We ran r2SCAN meta-GGA on the (10-11) lanthanum trifluoride surface (space group P63/mmc, no. 194) (outermost layer F, subsurface 2 F) and found that its shift of the outer F atoms toward the vacuum, relative to the slab midplane is -0.27 Å.
We ran r²SCAN+U+rVV10 on the (001) nickel hydrazinium sulfate surface (space group P-1, no. 2) (outermost layer H, subsurface H and 2 O) and found that its shift of the outer H atoms toward the vacuum, relative to the slab midplane is -0.17 Å.
When the (001) Dy2CuS2O14Te2 surface (space group P-1, no. 2) (outermost layer Dy, subsurface O) is calculated with r2SCAN meta-GGA, the shift of the outer Dy atoms toward the vacuum, relative to the slab midplane is -0.48 Å.
When the (110) Cu3Tb3Sb4 surface (space group I-43d, no. 220) (outermost layer a half-occupied layer of Sb, subsurface TbCu) is calculated with r2SCAN meta-GGA, the shift of the outer Sb atoms toward the vacuum, relative to the slab midplane is -0.06 Å.